Calculated properties

We ran r2SCAN on r2SCAN+rVV10 geometries on intact adsorbed MoF6 on pristine InP(110) (areal coverage of 0.68 per square nanometer) and found that its ΔE_vac relative to the adsorbate-free surface is 0.45 eV. When the VOF(OH)3²⁻ ion in water solution (distorted square pyramidal, doublet) is calculated with ωB97M-V/SMD//B3LYP-D4 with no outer waters, the V–F Wiberg BO is 0.42, the Wiberg bond order between V and the oxo ligand is 1.72, the lowest V–OH Wiberg bond index is 0.55 and the largest V–hydroxide Wiberg bond order is 0.57. We ran DFT (r2SCAN) on N on S's site next to Ti on Mo's site in 2H-MoS2 (P63/mmc) (2H polytype, at the measured lattice, charge -1, Cs symmetry, local vibrational mode: the highest of 5) and found that its change in harmonic vibrational frequency on ¹⁵N labelling of the ¹⁴N atom of the defect is -18.6 cm⁻¹. When interstitial hydrogen near the interface between amorphous Al2O3 and the underlying amorphous SiO2 (0.7 Å inside a-SiO2 from interface 1, coordinated by 1 O (q = +1) or 2 Al (q = -1)) is calculated with hybrid DFT (HSE06) (remark: one site in one model; a metastable level; this method missed its lab check), the (+1/0) charge transition level above the a-Al2O3 VBM is 5.32 eV, the E_C − E_t (+1/0, a-Al2O3) is 0.12 eV, the (+1/0) charge transition level above the a-SiO2 VBM is 5.84 eV and the E_C − E_t (+1/0, a-SiO2) is 1.63 eV. When the tetragonal (P42/nmc) phase of Hf0.5Zr0.5O2 doped with Sr on 3.12% of cation sites, with 1.56% of the O sites vacant for charge compensation (ε_xx = ε_yy = +1% referred to the polar phase's (001) plane, this phase's own lowest-energy orientation, one SQS realization, Zr16Hf15SrO63) is calculated with DFT (LDA) (remark: the same calculation in r2SCAN+rVV10 missed its lab check; the tetragonal cell is distorted, and is tetragonal only on average), the energy referenced to the polar Pca21 film is 31.7 meV per formula unit. When the band of the Si-O stretch of OH bonded to Si (2 modes per cell) at the reacting site before the step O-Ru(C5H5)* + H2O + H2O → O-Ru(OH)* + CpH + H2O (earlier: RuCp2 binds at O-H and loses Cp as CpH) on OH-terminated α-cristobalite SiO2(101) with 4.9 single Si-OH groups per nm² (in-plane cell area of 1.6 nm²) is calculated with rev-vdW-DF2, the average bond length for the stretching mode is 1.643 Å. We ran PBEsol on HSE06 geometries on Fe on the Ga site neighboring Zn on the Ga site in wurtzite GaN (charge -1, spin 5/2, about Cs symmetry, nucleus: Fe with 4 N at 1.92 to 1.98 Å, part of the defect and with the most spin) and found that its site spin magnetisation (Voronoi-cell integration) is 3.811 electrons. When an In atom (bonded to 5 O at 2.09 to 2.17 Å) in non-crystalline In–Ga–Zn oxide with [In]:[Ga]:[Zn] = 2:3:1 (melt-quench model no. 8, without defects) is calculated with HSE06 on r2SCAN geometries (remark: such values missed their lab check, which had only other elements; a learned potential made the glass), the ¹¹⁵In quadrupole coupling C_Q (eQV_zz/h) is 129 MHz. We ran rev-vdW-DF2 on Cl loss from adsorbed Al(CH3)Cl2 to give Al(CH3)Cl* and Cl* on Al/Co-terminated CoAl(110) with 13.2 atoms/nm² of predeposited Al (in-plane cell area 0.91 nm²) (remark: this method missed its lab check on clean surfaces' barriers; a bond is so stretched that an adsorbate may be little more than its pieces; the saddle has no imaginary mode on a rigid slab; a reactant or product has no intact minimum; further bonds break past the saddle) and found that its activation energy (E_a) relative to the adsorbed reactant state is 0.30 eV. We ran HISS on Si on C's site near the interface of nitrided SiO2 on the polar faces of 4H-SiC (6.4 Å into the 4H-SiC from interface 1, the Si face, (0001), of 4H-SiC against nitrided SiO2, at a site bonded to 4 Si) (remark: one site in one model; the same calculation in HSE06 missed its lab check) and found that its effective electron correlation energy, U_eff, of the defect in charge state +1 is 0.57 eV. When C on O's site next to a vacancy of O in HfO2 (Pca21) (charge +3, spin 1/2, on the O site with 3 Hf at a mean 2.10 Å and the O site with 4 Hf at a mean 2.18 Å, about C1 symmetry, nucleus: Hf with 6 O at 2.02 to 2.18 Å, 2.99 Å from the atom with the most spin) is calculated with r2SCAN on HSE06 geometries (remark: the electron may be partly the host's own), the site spin magnetisation (Voronoi-cell integration) is 0.030 electrons. When the reaction H(g) + CH3* → CH2* + H2(g) (abstraction by a radical) at a surface Si atom on 3C-SiC(001) (2×1), H-covered apart from the site (neighbouring Si site occupied by H, cell area 1.52 nm²) is calculated with r2SCAN+rVV10 (remark: the surface has already gained unpaired spins), the ZPE shift of the forward reaction barrier, from the adsorbed state is -0.22 eV and the ZPE(adsorbed state before reaction) − ZPE(separated reactants) is 0.16 eV. When the reaction Ni(CH2CHCH2)2* → Ni(CH2CHCH2)* + CH2CHCH2* on Ni-terminated δ-Ni2Si(100) (axes b < a < c) precovered with 2.9 CH2CHCH2 per nm² (in-plane cell area 1.05 nm²) is calculated with harmonic transition-state theory on RPBE//rev-vdW-DF2 (remark: the saddle has no imaginary mode on a rigid slab; may be too fast, as any rise to the separated fragments isn't counted), the log10 γ (reaction probability per gas-phase collision with the surface, no blocking by the layer, 300 °C) is -26.0. When an O atom (bonded to 2 Ga and 1 Zn; 3.20 Å from the defect) at interstitial H (charge +1; as a hydroxyl; nearest metals Ga at 2.3 Å, Ga at 2.4 Å, Ga at 2.6 Å, Zn at 2.6 Å and Zn at 3.0 Å) in a-Ga-Zn-O (cation ratio Ga:Zn = 2:1) is calculated with HSE06 on r2SCAN geometries (remark: such values missed their lab check; a learned potential made the glass), the ¹⁷O quadrupolar coupling constant C_Q is 5.33 MHz. We ran binary-encounter-Bethe (BEB) theory on G0W0 levels//ωB97X-D3(BJ) on gaseous AlHMeCl (name: chlorohydrido(methyl)aluminium) (remark: not checked against measurements) and found that its energy of the electron-impact ionisation cross-section maximum is 65 eV. We ran r2SCAN+rVV10//rev-vdW-DF2 on the reaction Al(N(CH3)2)(iPr-amd)* → Al(N(CH3)2)* + iPr-amd* on Al-terminated Ni2Al3(10-11) (iPr-amd: N,N'-diisopropylacetamidinate) (remark: the same calculation in rev-vdW-DF2 missed its lab check; a much lower path may exist; DFT didn't follow the whole path) and found that its activation energy (E_a) relative to the adsorbed reactant state is 1.47 eV. When an ordered monolayer of the sulfonic acid C10H5F17O3S (R-SO3H → RSO3* + ½ H2, R = 1H,1H,2H,2H-perfluorodecyl) on (111) face of bare silver (molecular coverage 2.78 nm⁻², 1 per periodic cell) is calculated with BEEF-vdW on rev-vdW-DF2 geometries (remark: this kind of calculation missed its lab check; such changes were mostly too negative), the work function shift ΔΦ on coating is 1.12 eV. When the aqueous cleavage of the Ti-N bond of Ti(OH)3-NHTi(OH)3 (a cluster model of the oxidised surface of a nitride of Ti) by HF2⁻ with NH4⁺ (3 more waters included explicitly, 1 mol dm⁻³ etchant with its components already associated, metal first takes up the new ligand) is calculated with LC-ωPBE-D3(BJ)/SMD//B3LYP-D4 (remark: this method missed its lab check; includes the metal's uptake of water; the metal may hold too few waters; forms with a further bridge, which can be much lower, were left out), the Gibbs free energy of the reactant complex relative to the separated reactants at 25 °C is -28.8 kJ mol⁻¹, the activation free energy from the separated reactants to the first transition state (Ti–F bond formation) at 25 °C is -15.4 kJ mol⁻¹, the relative free energy ΔG of IM1 at 25 °C (bond still intact, new ligand other than water at the metal centre, separated reactants taken as zero) is -63.0 kJ mol⁻¹, the Gibbs free energy change ΔG on going from the separated reactants to the second TS (Ti–F bond formation) at 25 °C is -41.2 kJ mol⁻¹, the relative free energy of the bond-intact second intermediate bearing a new non-aqua ligand on the metal (25 °C, sum of isolated reactants set to zero) is -82.6 kJ mol⁻¹ and the Gibbs energy ΔG of the post-reactive complex relative to the reactants at infinite separation (25 °C) is -139.3 kJ mol⁻¹. When an O atom (bonded to 3 In and 1 Zn; 3.93 Å from the defect) at an O vacancy (charge 0; the missing O was bonded to 4 Zn; nearest metals Zn at 1.6 Å, Zn at 1.7 Å, Zn at 1.8 Å, Zn at 2.4 Å and Zn at 3.4 Å) in amorphous In-Zn oxide (In:Zn = 1:2) is calculated with LAK on r2SCAN geometries (remark: such values missed their lab check; a learned potential made the glass), the ¹⁷O quadrupolar coupling constant C_Q is -1.84 MHz. We ran r2SCAN+rVV10 on a short-circuited HfN(111)/Hf0.5Zr0.5O2(001)/HfN(111) capacitor with a polar Pca2_1 film and N-terminated electrodes (thickness 8 cation planes, ordered alloy, rock-salt HfN strained to the film's in-plane lattice, abrupt single-domain, P relative to the cubic fluorite reference, cation planes counted from the interface P points away from) (remark: not checked against measurements; the electrode is strained by up to 5.3%; an electrode reconstructed) and found that its out-of-plane polar off-centering of cations relative to anions in cation plane 2 is 0.25 Å, its out-of-plane polar off-centering of cations relative to anions in cation plane 3 is 0.27 Å, its out-of-plane polar off-centering of cations relative to anions in cation plane 4 is 0.26 Å, its out-of-plane polar off-centering of cations relative to anions in cation plane 5 is 0.27 Å, its out-of-plane polar off-centering of cations relative to anions in cation plane 6 is 0.26 Å and its out-of-plane polar off-centering of cations relative to anions in cation plane 7 is 0.27 Å. When O-doped 4H-SiC (P6₃mc, 1.3×10²¹ cm⁻³, 2.78% of C sites substituted) (periodically repeated neutral dopants, k site coordinated by 4 Si, r2SCAN lattice constants of the pristine host, site symmetry m, no SOC) is calculated with DFT (r2SCAN) (remark: not checked against measurements), the calculated E_g (undoped host) is 2.605 eV. We ran RPBE at r2SCAN's lattice on a Ga vacancy neighboring H at an interstitial site in CuAu-I ordered In0.5Ga0.5As (P-4m2) (In and Ga in alternate (001) planes (the real alloy is mostly random), charge -2, Cs symmetry, local vibrational mode: the highest of 3, mainly a stretch of As-H) and found that its ω_harm (64-site cell, 1 k-point) is 2120 cm⁻¹. When a short-circuited TiN(111)/ZrO2(001)/TiN(111) capacitor with a polar Pca2_1 film and Ti-terminated electrodes (8 cation planes thick, rock-salt TiN strained to fit the film, abrupt single-domain model, polarization counted from cubic fluorite, with 1/2 N added for each outermost cation at its top interface, polarized away from the top interface) is calculated with r2SCAN+rVV10 (remark: not checked against measurements; a band edge is near the Fermi level in r2SCAN+rVV10, so carriers may spill into the film), the zero-field OOP polarization of the mid-film geometry (ref. cubic fluorite) is 44.9 μC/cm² and the electric displacement field (D) at the film midplane is 43.1 μC/cm². When orthorhombic Rh2Si (Pnma) (Co2Si-type phase, lattice parameters b < a < c, shear deformation in the (010)[100] system with relaxation of the other stresses) is calculated with RPBE (remark: not checked against measurements), the γ_eng at τ_peak is 14 %.